Crystal, Space group, Case, Method, Remark, Result
O6 Pb2 Ti1 Zr1, R3m, substitutional Ge impurity at the Ti site, r2SCAN with HSE06 band edges, further charges may be stable, charge-state transition level (+/0) referenced to the VBM 0.08 eV; charge-state transition level (+/0) under the CBM 3.80 eV
S3 Sr2 Zn1, Pnma, "substitutional Pm impurity at the Sr site, 4c position, (x, y, z) = (0.08, 0.25, 0.21), growth chemical potentials minimizing the defect's E_form", r2SCAN with HSE06 band edges, further charges may be stable, "E_f(q = +1, EF = E_VBM) -2.10 eV"
tetragonal U3Si, -, "(110) facet, U termination above 2 Si", r2SCAN, -, E_vac − EF 3.26 eV
Ba1 O8 V3, P2_1/m, "Ba–V antisite pair, charge: 0", r2SCAN+U, "ends as another defect, in which an exchanged atom lies far from the site that it was given", close anti-site pair energy 3.22 eV
As2 Mg1, I4_122, "(110) facet, a half layer of Mg termination above 2 As, from the bulk band edges", HSE06, -, EA 3.35 eV
Ge1 Hf1 O4, I4_1/a, Ge-on-Hf antisite, r2SCAN with HSE06 band edges, further charges may be stable, 0–0 transition energy for hole capture starting from charge state -2 3.56 eV; reorganization energy for hole capture by the q = -2 defect 1.15 eV; average phonon energy ⟨ħω⟩ for hole trapping at a defect of charge -2 54 meV; lower limit on the Huang–Rhys factor for hole capture by a center of charge -2 21.3; classical hole capture barrier (q = -2) 1.27 eV; PL peak position for radiative hole capture by the -2 charge state 2.41 eV
Al1 Ga3 Sr3, C2/m, "(010) facet, Al1 Ga3 Sr3 termination above Al1 Ga3 Sr3", r2SCAN, -, tensile surface stress τ averaged over in-plane directions 0.4 N/m
Mo2 S4 Se2 W1, P3m1, "(0001) facet, S termination above Mo, S and S, from the bulk band edges", r2SCAN+rVV10, -, IP 5.39 eV